We ran B2GP-PLYP-D3(BJ)//ωB97X-D3(BJ) on the gas-phase dissociation TeH(OSiMe3) → Te(OSiMe3) + H (remark: not checked against measurements) and found that its D_0 is 2.49 eV. When an O atom (bonded to 1 Ga and 3 Zn; to 1 In and 2 Zn without the defect; 3.80 Å from the defect) at interstitial H (charge -1; as a hydroxyl; nearest metals Zn at 2.4 Å, In at 2.7 Å, Ga at 3.0 Å, Zn at 3.4 Å and Zn at 4.0 Å) in amorphous InGaZnO₄ with a low mass density of 4.75 g cm⁻³ is calculated with LAK on r²SCAN geometries (remark: such values missed their lab check; a learned potential made the glass; metals trap two of the electrons, and in HSE06 such forms are almost never as stable as charge +1; includes a lasting rearrangement of the glass), the NQCC C_Q for ¹⁷O is 3.59 MHz. We ran r²SCAN+rVV10 on the band of the O-H stretch of hydrogen-bonded OH bonded to Si (the higher in wavenumber of 2 such; 7 modes per cell) on α-quartz SiO2(0001) with 9.7 geminal silanols per nm² (slab model with a cell area of 1.4 nm²) (remark: not checked against measurements) and found that its per-cell infrared absorption intensity for light polarized normal to the surface is 0.7 km/mol. When a vanadium atom occupying a germanium lattice site in zinc-blende Ge₀.₅Si₀.₅ is calculated with r²SCAN (remark: this charge state isn't settled), the Bader charge on V for defect charge state q = 0 is 0.93 e. We ran ωB97X-D3(BJ) on gaseous Rh(iPr-amd)⁺ (doublet, cation of: (N,N'-diisopropylacetamidinato)rhodium) and found that its Hirshfeld partial charge on rhodium is 0.53 e, its Hirshfeld charge on the N,N'-diisopropylacetamidinato ligand is 0.47 e, its Rh Hirshfeld spin population is 0.70 and its Hirshfeld spin population on the N,N'-diisopropylacetamidinato ligand is 0.30. When the (111) surface of Mo3Si (Pm-3n) (outer planes as cut: Mo3/Si/Mo3/Si at depths of 0.0/0.7/1.4/2.1 Å) is calculated with rev-vdW-DF2 (remark: not checked against measurements), the E_surf (at mid-range chemical potentials) is 3.39 J/m^2, the E_surf (Si-poor limit) is 3.35 J/m^2 and the E_surf (Si-rich limit) is 3.44 J/m^2. When Mo (Im3̄m, #229) (stretched along [110], otherwise unconstrained) is calculated with RPBE (remark: past the first instability in r2SCAN), the true stress at 22.5% elongation is 37.1 GPa, the true stress at 25% elongation is 38.3 GPa, the true stress at 27.5% elongation is 39.1 GPa, the true stress at 30% elongation is 39.4 GPa, the true stress at 32.5% elongation is 39.4 GPa and the true stress at 35% elongation is 39.0 GPa. When the gas-phase ligand exchange SiF4 + SiH3N(CH3)2 → SiF3N(CH3)2 + SiH3F is calculated with PBE0-D3(BJ)//ωB97X-D3(BJ) (remark: not checked against measurements), the enthalpy of reaction at 298 K is -12.9 kJ mol⁻¹. When the elementary step CH₃C* → CH₃* + C* on CoSi₂(111) with Si termination is calculated with r²SCAN+rVV10//rev-vdW-DF2 (remark: not checked against measurements; the surface itself rearranges), the Δ_rE for separately adsorbed species is 0.49 eV. When an O atom (neighbours Ga at 1.86 Å (which has 4 O), Ga at 1.87 Å (3 O), Ga at 1.95 Å (5 O); 2.95 Å from the defect) at an O vacancy (charge +1; the missing O was bonded to 3 Ga; nearest metals Ga at 1.7 Å, Ga at 2.5 Å, Ga at 2.6 Å, Ga at 3.6 Å and Ga at 3.6 Å) in am-Ga₂O₃ is calculated with HSE06 on r²SCAN geometries (remark: not checked against measurements; a learned potential made the glass; this form is never the stable one in HSE06), the contact hyperfine parameter for O-17 is -75.8 MHz, the principal ¹⁷O HFCC (smallest in magnitude) is -67.1 MHz, the oxygen-17 principal hyperfine parameter A of intermediate magnitude is -67.3 MHz and the oxygen-17 principal hyperfine parameter A of largest magnitude is -92.9 MHz. We ran scalar-relativistic PBE0 on an isolated C⁰–Na⁰ atom pair (state: lowest found, energy reference: free atoms) (remark: not checked against measurements) and found that its interaction potential at an internuclear distance of 0.7 Å is 65.79 eV, its interaction potential at an internuclear distance of 0.8 Å is 41.29 eV, its interaction potential at an internuclear distance of 0.9 Å is 27.06 eV, its interaction potential at an internuclear distance of 1 Å is 18.54 eV, its interaction potential at an internuclear distance of 1.1 Å is 13.04 eV and its interaction potential at an internuclear distance of 1.2 Å is 9.217 eV. We ran ωB97M(2)//PBE0-D3(BJ) on the gas-phase reaction Ga(NEt2) → Ga(NHEt) + C2H4 (remark: not checked against measurements) and found that its reaction enthalpy at 298 K is 80.6 kJ mol⁻¹. When a surface Ir atom (bonded to 9 Ir, and to C of the adsorbate; 1.3 Å below the adsorbate-free surface's top heavy atom; one of 3 alike) beside reacted hexafluorobutadiene (split into F (on Ir) and C4F5 (on Ir and O)) on Ir(111) surface with a 1/4 ML (2×2) oxygen overlayer in fcc hollow sites (adsorbed at an areal density of 0.98/nm²) is calculated with r²SCAN ΔSCF on r²SCAN+rVV10 geometries (remark: its lab check passed, but had no case like this; other products may be lower), the Ir 4f7/2 BE (vs. E_F, one-point calibration to experiment) is 60.72 eV, the Ir 4f7/2 relative binding energy (substrate line set to zero) is -0.09 eV, the Ir 4f7/2 BE shift from the substrate line (initial-state part only) is -0.28 eV and the Ir 4f7/2 XPS shift due to final-state effects, measured from the substrate's own peak is 0.19 eV. We ran r²SCAN+rVV10 on a single Cu adatom on one layer of pseudomorphic Co on Cu(100) (remark: this method missed its lab check on metal adatoms; the added element's arrangement is assumed) and found that its ΔE_ads from the free atom (negative = exothermic) is -3.657 eV. When the reaction cyclo[C(CHCH₃)CCHCHCH]* → cyclo[C(CHCH₃)CCCHCH]* + H* on Si-terminated NiSi₂(111) is calculated with r²SCAN+rVV10//rev-vdW-DF2 (remark: not checked against measurements), the Δ_rE for separately adsorbed species is 0.33 eV. We ran DFT-LDA on wurtzite AlN with B on 12.5% of the cation sites and Y on 12.5% of the cation sites (stress-free, one quasi-random Al36B6Y6N48 cell) (remark: the same calculation in r2SCAN+rVV10 missed its lab check) and found that its thickness-extensional coupling factor squared, k_t² is 12.3 %. We ran r²SCAN+rVV10 on a top Al atom (originally bonded to 4 F and 2 O) carrying 2 CO on amorphous AlOF (a-AlOF) (for a reconstructed variant of the surface, lateral cell area 1.39 nm²) (remark: a state may be metastable; one site of one small amorphous model) and found that its Bader atomic charge of Al is 2.60 e, its summed ligand Bader charge is -0.11 e, its distance the Al atom is displaced outwards is -0.11 angstrom, its minimum bond length of the Al atom to the surface is 1.82 angstrom and its N_b(Al–surface), remaining is 4. We ran optB88-vdW//rev-vdW-DF2 on CH₂NH* dissociation into CH₂* and NH* on the Hf/N-terminated HfN(100) surface (remark: the same calculation in rev-vdW-DF2 missed its lab check; the program warned about an electronic state) and found that its activation energy (E_a) relative to the adsorbed reactant state is 1.22 eV and its transition-state energy referenced to the vapor-phase reactant is -0.92 eV. When the reactant complex (RC) for the ligand-exchange reaction NbCl₅ + Al(C₂H₅)₃ → Nb(C₂H₅)Cl₄ + Al(C₂H₅)₂Cl in the gas phase (calculated as a singlet) is calculated with PBE0-D3(BJ)//ωB97X-D3(BJ) (remark: not checked against measurements), the enthalpy change from the free reactants at 298 K is -41.1 kJ mol⁻¹. We ran transition-state theory on optB88-vdW//r²SCAN+rVV10 on MoCl5 adsorbed on a full inhibitor layer of acetylacetone (enol) (bound by Hacac → C5H7O2* + ½ H2; 2.5 per nm²) on clean ruthenium (0001) surface (1.57 nm² periodic slab model) (remark: not checked against measurements; it binds more strongly between the inhibitors; the adsorbed precursor is ionized, so this holds only at about one per cell; with estimated vibrations) and found that its activation energy of non-dissociative desorption at 400 °C (Arrhenius) is 1.64 eV, its log10 of the first-order rate constant for molecular desorption in s⁻¹ at 250 °C is 1.0, its log10 of the first-order rate constant for molecular desorption in s⁻¹ at 400 °C is 4.6 and its log10 of the first-order rate constant for molecular desorption in s⁻¹ at 550 °C is 6.8. We ran RPBE on r²SCAN+rVV10 geometries on one Sn atom on free-standing monolayer 1T-TiS2 with one S vacancy in the upper face (remark: the same calculation in r2SCAN+rVV10 missed its lab check) and found that its E_sheet + E_free atom − E_sheet+atom at the most stable site is 2.57 eV, its transition-state energy for penetration relative to the free atom is 0.62 eV, its ΔE at the most stable site, relative to an adatom on the defect-free sheet is 0.32 eV and its saddle-point energy for permeation through the sheet, relative to an adatom on the pristine sheet is 3.51 eV. We ran r²SCAN on r²SCAN+rVV10 geometries on an O atom (in C5H2F6O2; bonded to C, and to Si of the surface; accepting an H bond from O) of reacted hexafluoroacetylacetone (enol) (inserted into a surface Si-Si bond) on Si(100)-(2×1) with one OH and one H coadsorbed on each dimer in a non-alternating arrangement along the row (adsorbed at an areal density of 0.85/nm²) (remark: other products may be lower) and found that its O Bader charge (ground state) is -1.39 e, its net Bader charge of the core-ionized oxygen atom, core-hole charge included is -0.82 e and its adsorbate's uptake of Bader electrons in response to core ionisation (overstates the charge transfer) is 0.28. When the Si vacancy on Si-terminated C40 TaSi2(10-12) (ideal cut, lowest-energy termination) is calculated with GGA-PBEsol (remark: the same calculation in r2SCAN missed its lab check on pure metals' adatoms; a lower path may exist; uses lower magnetic states in which it wasn't relaxed; this ideal face wouldn't be stable in equilibrium), the migration energy perpendicular to [010] is 1.56 eV and the E_a of diffusion ⊥ [010], formation energy included, stoichiometric crystal at 300 °C is 2.40 eV. When gaseous HfF4(PMe3) (name: tetrafluoro(trimethylphosphine)hafnium) is calculated with binary-encounter-Bethe (BEB) theory on Hartree-Fock orbitals with an ωB97M-V threshold (remark: not checked against measurements; Hartree-Fock's electronic state may differ from DFT's), the rate coefficient for ionization by electron impact (Maxwell–Boltzmann distribution, k_BT_e = 2 eV) is 1.7e-16 m³/s, the rate coefficient for ionization by electron impact (Maxwell–Boltzmann distribution, k_BT_e = 3 eV) is 1.7e-15 m³/s, the rate coefficient for ionization by electron impact (Maxwell–Boltzmann distribution, k_BT_e = 5 eV) is 1.4e-14 m³/s and the rate coefficient for ionization by electron impact (Maxwell–Boltzmann distribution, k_BT_e = 10 eV) is 9.1e-14 m³/s.